LiOsF6(10-10) surface [R-3, No. 148], film thickness 4.6 Å / mBEEF / E_vac − E_CBM 7.08 eV
Pb3S2Se(010) surface [P21/m, No. 11], film thickness 12.0 Å / DFT (PBEsol) / E_vac − E_CBM 3.40 eV
Cs2ThI6(111) surface [Fm-3m, No. 225], film thickness 13.7 Å / HSE06 hybrid DFT / E_vac − E_CBM 2.43 eV
Al4GaP3As2(010) surface [Cm, No. 8], film thickness 3.9 Å / r2SCAN meta-GGA / E_vac − E_CBM 3.60 eV
zircon-type dysprosium vanadate(110) surface, film thickness 5.0 Å / HSE06 hybrid DFT / E_vac − E_CBM 3.94 eV
Ba2MgP2 [Cmc21], (100) surface, 8.9 Å film / HISS / E_vac − E_CBM 2.26 eV
ScTlGeCl6(11-20) surface [P312, No. 149], film thickness 6.7 Å / HSE06 hybrid DFT / E_vac − E_CBM 3.00 eV
Li2HCl(11-20) surface [R-3m, No. 166], film thickness 15.0 Å / DFT (PBEsol) / E_vac − E_CBM 1.77 eV
scandium tantalate(100) surface [Pmn21, No. 31], film thickness 5.9 Å / HSE06 hybrid DFT / E_vac − E_CBM 2.14 eV
NaMgSb [P4/nmm], (101) surface, 11.8 Å film / HSE06@PBE / E_vac − E_CBM 3.88 eV
Cd2OS(010) surface [Cm, No. 8], film thickness 9.7 Å / DFT (PBEsol) / E_vac − E_CBM 4.85 eV
Cu2V2O7 [Fdd2], (010) surface, 15.2 Å film / HISS (remark: not the ground state) / E_vac − E_CBM 4.94 eV